CdMgSeTe (#160) / PBEsol / bulk modulus 42 GPa
AgInHfS<sub>3</sub> (silver indium hafnium sulfide) (#63) / PET-OMat-S (machine-learned potential) / bulk modulus 47 GPa
intermetallic YPt<sub>2</sub>Cu<sub>2</sub> (#139) / MACE-MPA-0 (machine-learned potential) / bulk modulus 124 GPa
Pd<sub>2</sub>PtTe<sub>3</sub>Se<sub>3</sub> (#146) / rVV10 / bulk modulus 60 GPa
intermetallic Pt<sub>4</sub>Au<sub>3</sub> (#166) / EAM (force field) / bulk modulus 197 GPa
intermetallic Y<sub>4</sub>PtIn<sub>3</sub> (#123) / PET-OMAD-S (machine-learned potential) / bulk modulus 67 GPa
HfCs<sub>2</sub>Br<sub>5</sub>I (#107) / r²SCAN / bulk modulus 11 GPa
Ga<sub>2</sub>TeSe<sub>4</sub> (#87) / PET-OMAD-S (machine-learned potential) / bulk modulus 24 GPa